monoclinic C<sub>2</sub>H<sub>10</sub>AlB<sub>5</sub>N<sub>2</sub>O<sub>10</sub> in Pc, no. 7; r²SCAN+rVV10; boron 2p occupation number per atom 1.1; occupied B 2p band centre relative to the VBM -4.68 eV; carbon 2p occupation number per atom 2.9; occupied C 2p band centre relative to the VBM -4.91 eV; oxygen 2p occupation number per atom 5.0; occupied O 2p band centre relative to the VBM -2.74 eV
rhombohedral ScAu<sub>4</sub>Al<sub>3</sub> in R-3m, no. 166; r2SCAN; scandium 3d occupation number per atom 2.0; occupied Sc 3d band center relative to the Fermi level -2.26 eV; gold 5d occupation number per atom 9.6; occupied Au 5d band center relative to the Fermi level -5.66 eV; aluminum 3p occupation number per atom 2.4; occupied Al 3p band center relative to the Fermi level -4.43 eV
tetragonal Zn<sub>2</sub>GaAl in P4/mmm, no. 123; r2SCAN; aluminum 3p occupation number per atom 2.6; occupied Al 3p band center relative to the Fermi level -4.68 eV
rhombohedral CaAu<sub>12</sub>In<sub>6</sub> in R-3, no. 148; r2SCAN; gold 5d occupation number per atom 9.7; occupied Au 5d band center relative to the Fermi level -4.72 eV; indium 5s occupation number per atom 1.3; occupied In 5s band center relative to the Fermi level -5.84 eV; indium 5p occupation number per atom 2.2; occupied In 5p band center relative to the Fermi level -3.94 eV